PET-OMat-S (machine-learned potential) run on CoPdCu2N [P4/mmm, no. 123] (remark: without LO-TO splitting) finished: maximum zone-center phonon frequency (no LO-TO splitting) = 673 cm⁻¹